| crystal | space group | case | functional | remark | separation of the molybdenum–silicon neighbours most extended by the load at 12.5% applied tensile strain [Å] | separation of the molybdenum–silicon neighbours most extended by the load at 15% applied tensile strain [Å] | separation of the molybdenum–silicon neighbours most extended by the load at 17.5% applied tensile strain [Å] | separation of the molybdenum–silicon neighbours most extended by the load at 20% applied tensile strain [Å] | separation of the molybdenum–silicon neighbours most extended by the load at 22.5% applied tensile strain [Å] | separation of the molybdenum–silicon neighbours most extended by the load at 25% applied tensile strain [Å] |
|---|---|---|---|---|---|---|---|---|---|---|
| MoSi2 | I4/mmm, No. 139 | C11b, uniaxial tension along [001] superimposed on a constant 8 GPa hydrostatic pressure, remaining stresses relaxed, stress and strain zeroed at the hydrostatic state | r2SCAN meta-GGA | past the first instability in r2SCAN | 2.957 | 3.037 | 3.123 | 3.208 | 3.299 | 3.386 |